Computed values

rev-vdW-DF2+U gives a (100) slab of rutile-type CrO$_{2}$ (4.4 Å film) a mean density of states in a window of roughly ±0.2 eV centred on E$_{F}$ of 0.151 states/eV per atom, a spin polarization near the Fermi level of 100 % and a highest spin moment of any atom of 2.460 μ_B.

r2SCAN+D3(BJ)-ATM gives the F$_\text{O}$ defect (next to 1 Ir and 5 Li) in tetragonal Li$_{4}$IrO$_{5}$ (#87) (6.67% F) (remark: doubtful: the average over energy may be far from the value at the Fermi level itself, and can even change the other way) a mean density of states in a window of roughly ±0.4 eV centred on E$_{F}$ of 0.478 states/eV per atom.

DFT-PBEsol predicts that tetragonal CoCu$_{8}$ (#139) (remark: without LO-TO splitting) has a highest-frequency Γ mode without LO–TO splitting of 243 cm⁻¹.

DFT-HSE06 predicts that orthorhombic Al4IrNiRu2 (#25) has a calculated E$_{gap}$ of 0.0 eV.